{"compound": "B2 cesium bromide", "method": "DFT (PBE)", "VRH Poisson's ratio": 0.272, "longitudinal sound velocity vl (polycrystalline) [km s⁻¹]": 2.244, "polycrystalline shear wave velocity [km s⁻¹]": 1.256, "Debye temperature from elastic wave velocities [K]": 119.6, "observed": "Poisson's ratio 0.262 (polycrystal, 260 K, Hill average computed from single-crystal elastic constants), longitudinal speed of sound 2.491 km/s (CsCl type, single crystal, 286 K, Hill average of single-crystal constants, ultrasonic pulse), transverse speed of sound 1.413 km/s (CsCl type, single crystal, 286 K, Hill average of single-crystal constants, ultrasonic pulse), Debye temperature 151 K (CsCl type, 298 K)"}
{"compound": "tetragonal ZnCd2Te3", "space_group": "No. 119", "method": "RPBE", "calculated direct band gap [eV]": 0.699}
{"compound": "B3 zinc oxide", "system": "under biaxial strain of +3% in the (111) plane, other dimensions fixed", "method": "GW (G0W0 from PBE)", "calculated band gap Eg [eV]": 1.57, "observed": "unstrained ZnO (zinc blende, F-43m): band gap 3.27 eV"}
{"compound": "tetragonal Ge2Si", "space_group": "No. 141", "method": "DFT (PBEsol)", "C33 [GPa]": 130.3, "C44 [GPa]": 66.56, "VRH Poisson's ratio": 0.212, "empirically estimated Vickers hardness [GPa]": 8.285, "longitudinal sound velocity vl (polycrystalline) [km s⁻¹]": 5.833, "polycrystalline shear wave velocity [km s⁻¹]": 3.526}